{"compound": "Ta4AsP3", "space_group": "Cm", "method": "GGA-PBEsol", "remark": "doubtful: it includes the strain energy of another functional's geometry", "E_f [eV/atom]": -0.91}
{"compound": "MgGeO3", "space_group": "Cm, No. 8", "method": "GGA-PBEsol", "E_f [eV/atom]": -2.05, "lab value": "MgGeO3 (phase not stated): formation enthalpy = -1208.3 kJ/mol, or -2.5046 eV/atom (298 K)"}
{"compound": "LaPd2Sb2", "space_group": "P4/nmm, No. 129", "method": "GGA-PBE", "E_f [eV/atom]": -0.88}
{"compound": "CoNiSSe", "space_group": "P3m1", "system": "1 + 1 superlattice", "method": "r²SCAN", "E_f [eV/atom]": -0.26}
{"compound": "Na2BiSbS3Se", "space_group": "Imm2, No. 44", "system": "SL with (m, n) = (1, 1)", "method": "PET-OMAD-S (machine-learned potential)", "E_f [eV/atom]": -0.68}
{"compound": "InGaSe2", "space_group": "Pmn21", "method": "PET-OMAD-S (machine-learned potential)", "E_f [eV/atom]": -0.46}
{"compound": "Cs2CdPbBr6", "space_group": "P4/mmm, No. 123", "system": "SL with (m, n) = (1, 1)", "method": "PET-OMAD-S (machine-learned potential)", "E_f [eV/atom]": -1.37}
{"compound": "rutile HfO2", "method": "GGA-PBEsol", "E_f [eV/atom]": -3.51, "lab value": "HfO2 (phase not stated): formation enthalpy = -1118 kJ/mol, or -3.862 eV/atom (298 K)"}
{"compound": "Mg2SeSO2", "space_group": "R3m, No. 160", "system": "SL with (m, n) = (2, 2)", "method": "MACE-MPA-0 (machine-learned potential)", "E_f [eV/atom]": -1.35}
{"compound": "LiCdB2", "space_group": "P-6m2", "system": "1 + 1 superlattice", "method": "GGA-PBE", "remark": "doubtful: it includes the strain energy of another functional's geometry", "E_f [eV/atom]": 0.23}
{"compound": "ZrCrN2", "space_group": "P4/mmm, No. 123", "method": "TPSS", "remark": "doubtful: it includes the strain energy of another functional's geometry", "E_f [eV/atom]": -1.12}
{"compound": "Li2NbBiO6", "space_group": "R32, No. 155", "system": "SL with (m, n) = (2, 2)", "method": "GGA-PBE", "E_f [eV/atom]": -1.86}